Task: estimate the HSE06 result for La2Cu2AlInGa4 (space group Pmm2) (-0.75% biaxial strain in the (100) plane).
Answer: electronic DOS in a window of about ±0.2 eV centered on the Fermi energy 0.226 states/eV per atom, energy relative to the unstrained structure 1.331 meV per atom and average in-plane stress (σxx + σyy)/2 (tensile > 0) -1.312 GPa